r²SCAN-D4/SMD//B3LYP-D4 with 12 explicit outer waters run on dissociation of [LaF(H₂O)₈]²⁺ into [LaF(OH)(H₂O)₆]⁺, H₂O and H⁺ in water (remark: the same calculation in ωB97M-V/SMD missed its lab check; the method's mean absolute error on like measurements is 2.6 log units) finished: acidity constant pK_a at 25 °C = 7.4
RPBE run on Ni (space group Fm-3m), Cd on Ni's site (remark: this method missed its lab check) finished: ΔE^f (hydrostatic, ΔV/V_0 = -1.5%) = 151 meV, ΔE^f (hydrostatic, ΔV/V_0 = +1.5%) = -145 meV, E_f(ε) − E_f(0) for biaxial strain ε = -2% in the (111) plane = 296 meV, E_f(ε) − E_f(0) for biaxial strain ε = +2% in the (111) plane = -269 meV, ΔE_f at -1% strain under uniaxial stress along [100] = 28 meV, ΔE_f at +1% strain under uniaxial stress along [100] = -28 meV
optB88-vdW//r²SCAN+rVV10 run on amorphous Al₂O₃ surface bearing 7.2 OH groups per nm², reaction C4H12NSi* + H2 → C4H13NSi + H* at a full inhibitor layer of bis(dimethylamino)dimethylsilane (bound by SiMe2(NMe2)2 + H* → SiC4H12N* + C2H7N; 1.8 per nm²), 1.11 nm² cell (remark: r2SCAN+rVV10 missed its lab check on layers' densities and losses; one patch of a glass that a learned potential made; the slab has a lower form) finished: activation energy E_a referenced to the adsorbed state = 2.63 eV, apparent activation energy relative to the separated reactants = 2.51 eV, ΔE, separated reactants → adsorbed products = 1.44 eV, ΔE_rxn (separated reactants → separated products) = 2.34 eV, ΔE_r for non-interacting reactants going to non-interacting products, with the surface annealed = 2.17 eV, ΔE_des (gaseous product) = 0.90 eV
HISS run on interstitial-type H defect near the boundary of non-crystalline HfO₂ on non-crystalline In₃GaZn₂O₈, 0.6 Å into the amorphous HfO2 from interface 1, bonded to 1 O at charge +1, bonded to 2 Hf + 1 Zn at charge -1, Fermi level at the VBM of amorphous In3GaZn2O8, against H2 molecules (remark: one site in one model; not checked against measurements) finished: E_f (q = +1) = -3.00 eV, E_f (q = 0) = 2.48 eV, E_f (q = -1) = 4.38 eV
rev-vdW-DF2 run on the reaction CO2* → CO* + O* on Si-terminated NbSi2(10-12) (remark: this method missed its lab check; the surface itself rearranges) finished: E_a from the adsorbed reactant = 0.15 eV
r²SCAN+rVV10//rev-vdW-DF2 run on the reaction MoO2Cl* → MoOCl* + O* on Mo(111) (remark: this method puts whole depositions too far uphill) finished: reaction energy relative to isolated adsorbed species, without coadsorbate interactions = 0.40 eV
B2GP-PLYP-D3(BJ)//ωB97X-D3(BJ) run on gas-phase dissociative ionization e⁻ + GeMe2(tBu) → GeMe2⁺ + tBu + 2 e⁻ (remark: not checked against measurements) finished: thermochemical threshold at 0 K = 9.57 eV
a mean-field microkinetic model on r²SCAN+rVV10//rev-vdW-DF2 (worse than guessing on published processes) run on thermal ALD of CuAl2 on Al-terminated θ-CuAl2(001) from Cu(dmap)2, then AlCl3, then H2, doses: 10 Pa for 2 s then 100 Pa for 10 s then 100 Pa for 10 s, with 5 s purges, dmap: 1-dimethylamino-2-propoxide (remark: this model missed its lab check; the precursor already loosens a ligand as it lands; the model has no sink for the precursor's carbon, so any that stays limits growth; saturation is unsure, as dense layers rebuild the surface; no growth of CuAl2; that may be false, as this functional puts deposition too far uphill; not yet steady) finished: net growth per cycle (GPC) of Al at 200 °C = 0.00 atoms/nm², net growth per cycle (GPC) of Cu at 200 °C = 0.015 atoms/nm²